polar orthorhombic Hf₀.₅Zr₀.₅O₂ (space group 29) with cation-site Pr at 12.5% and compensating O vacancies on 3.12% of the O sublattice, stress-free, one quasi-random Hf14Zr14Pr4O62 cell
functional: LDA
mean static permittivity (at fixed strain): 25.0
static permittivity along the long axis a (at fixed strain): 21.6
static permittivity along b (at fixed strain): 25.6
static permittivity along the polar axis c (at fixed strain): 27.9

a (101) superlattice of rutile TiO2 and SnO2, 1 and 3 cation planes in turn, stress-free, space group Pc, the ideal rutile cell's axes, single domain at 0 K and fixed strain
functional: r2SCAN+rVV10 with PBEsol's Born charges and ε∞
remark: this method missed its lab check; undoped rutile TiO2 comes out much too soft
mean static permittivity: 24.2
static permittivity normal to the layers: 14.5
static permittivity along a: 23.0
static permittivity along b: 32.6
static permittivity along c: 16.8

monoclinic (P21/c) HfO₂ with Y on 6.25% and Ce on 3.12% of cation sites and compensating vacancies on 1.56% of O sites, stress-free, one quasi-random Hf29Y2CeO63 cell
functional: LDA
mean static permittivity (at fixed strain): 18.0
lowest principal static permittivity (at fixed strain): 15.3
middle principal static permittivity (at fixed strain): 18.7
highest principal static permittivity (at fixed strain): 20.1

perovskite NaTaO3, (110) film at +2% biaxial strain, space group Pna21, pseudocubic axes a ≤ b, single domain at 0 K and fixed strain
functional: r2SCAN+rVV10 with PBEsol's Born charges and ε∞
remark: this method missed its lab check; functionals disagree on how polar it is; the cell is polar, so this may be a frozen ferroelectric's response; its force constants are noisier than usual; the soft mode is very sensitive to the pseudopotentials
mean static permittivity: 156
static permittivity normal to the film: 96.2
static permittivity along a: 112
static permittivity along b: 112
static permittivity along c: 242

HfO₂:Ca,W (6.25 and 6.25 cat%, respectively) in the monoclinic P21/c phase, stress-free, one quasi-random Hf28Ca2W2O64 cell
functional: r2SCAN
mean static permittivity (at fixed strain): 19.1
lowest principal static permittivity (at fixed strain): 15.5
middle principal static permittivity (at fixed strain): 20.2
highest principal static permittivity (at fixed strain): 21.5

HfO₂ in the tetragonal P42/nmc phase with 6.25% barium and 12.5% niobium substitution on the cation sublattice, stress-free, one quasi-random Hf26Nb4Ba2O64 cell
functional: PBEsol
remark: the same calculation in r2SCAN+rVV10 missed its lab check; the tetragonal cell is distorted, and is tetragonal only on average; the cell is held, and may deform if free
mean static permittivity (at fixed strain): 31.6
lowest principal static permittivity (at fixed strain): 19.7
middle principal static permittivity (at fixed strain): 33.8
highest principal static permittivity (at fixed strain): 41.3

HfO₂:Sr,Mo (6.25 and 6.25 cat%, respectively) in the monoclinic P21/c phase, stress-free, one quasi-random Hf28Sr2Mo2O64 cell
functional: LDA
mean static permittivity (at fixed strain): 19.7
lowest principal static permittivity (at fixed strain): 15.9
middle principal static permittivity (at fixed strain): 20.8
highest principal static permittivity (at fixed strain): 22.4

polar orthorhombic (Pca2_1) Hf₀.₅Zr₀.₅O₂, Gd on 6.25% of cation sites, Si on 3.12% of cation sites, compensating O vacancies on 1.56% of O sites, stress-free, one quasi-random Zr15Hf14Gd2SiO63 cell
functional: HSE06
mean static permittivity (at fixed strain): 23.6
static permittivity along the long axis a (at fixed strain): 19.9
static permittivity along b (at fixed strain): 25.1
static permittivity along the polar axis c (at fixed strain): 25.8

polar o-HfO₂ co-doped on the cation sublattice with Sr (6.25%) and Ta (12.5%), stress-free, one quasi-random Hf26Ta4Sr2O64 cell
functional: r2SCAN+rVV10
mean static permittivity (at fixed strain): 23.9
static permittivity along the long axis a (at fixed strain): 20.3
static permittivity along b (at fixed strain): 27.3
static permittivity along the polar axis c (at fixed strain): 24.1

perovskite BaZrO3 with 1 In for Zr and 1 interstitial H in 8 formula units, lowest arrangement found, stress-free, space group Pm, pseudocubic axes a ≤ b ≤ c, single domain at 0 K and fixed strain
functional: LDA
remark: the same calculation in r2SCAN+rVV10 missed its lab check
mean static permittivity: 40.9
static permittivity along a: 38.8
static permittivity along b: 47.0
static permittivity along c: 36.7

polar orthorhombic Hf₀.₇₅Zr₀.₂₅O₂ (space group 29) with cation-site Y at 12.5% and compensating O vacancies on 3.12% of the O sublattice, stress-free, one quasi-random Hf21Zr7Y4O62 cell
functional: r2SCAN
mean static permittivity (at fixed strain): 23.3
static permittivity along the long axis a (at fixed strain): 20.0
static permittivity along b (at fixed strain): 23.7
static permittivity along the polar axis c (at fixed strain): 26.1

tetragonal (P42/nmc) Hf₀.₅Zr₀.₅O₂ co-doped with Ga on 3.12% and Sc on 3.12% of the cation sites, with compensating vacancies on 1.56% of the O sites, stress-free, one quasi-random Hf15Zr15GaScO63 cell
functional: PBEsol
remark: the same calculation in r2SCAN+rVV10 missed its lab check; the tetragonal cell is distorted, and is tetragonal only on average
mean static permittivity (at fixed strain): 40.5
lowest principal static permittivity (at fixed strain): 21.0
middle principal static permittivity (at fixed strain): 42.8
highest principal static permittivity (at fixed strain): 57.6

polar orthorhombic Hf₀.₂₅Zr₀.₇₅O₂ (space group 29) with cation-site La at 12.5% and compensating O vacancies on 3.12% of the O sublattice, stress-free, one quasi-random Zr21Hf7La4O62 cell
functional: r2SCAN
remark: the polar phase is strongly distorted
mean static permittivity (at fixed strain): 29.4
static permittivity along the long axis a (at fixed strain): 24.0
static permittivity along b (at fixed strain): 31.0
static permittivity along the polar axis c (at fixed strain): 33.3

tetragonal (P42/nmc) HfO2 with Ca on 3.12% of the cation sites and Ta on 6.25% of the cation sites, stress-free, one quasi-random Hf29Ta2CaO64 cell
functional: r2SCAN+rVV10
remark: this method missed its lab check; the tetragonal cell is distorted, and is tetragonal only on average
mean static permittivity (at fixed strain): 28.1
lowest principal static permittivity (at fixed strain): 23.7
middle principal static permittivity (at fixed strain): 29.5
highest principal static permittivity (at fixed strain): 31.2

HfO₂ in the tetragonal P42/nmc phase with 3.12% yttrium and 3.12% phosphorus substitution on the cation sublattice, stress-free, one quasi-random Hf30YPO64 cell
functional: PBEsol
remark: the same calculation in r2SCAN+rVV10 missed its lab check; the tetragonal cell is distorted, and is tetragonal only on average; the cell is held, and may deform if free
mean static permittivity (at fixed strain): 42.5
lowest principal static permittivity (at fixed strain): 24.0
middle principal static permittivity (at fixed strain): 49.7
highest principal static permittivity (at fixed strain): 53.7

perovskite BaTiO3 with 4 La for Ba and 4 Al for Ti in 8 formula units, one quasi-random cell, stress-free, space group Cc, pseudocubic axes a ≤ b ≤ c, single domain at 0 K and fixed strain
functional: LDA
remark: the same calculation in r2SCAN+rVV10 missed its lab check
mean static permittivity: 62.1
static permittivity along a: 52.2
static permittivity along b: 52.2
static permittivity along c: 81.9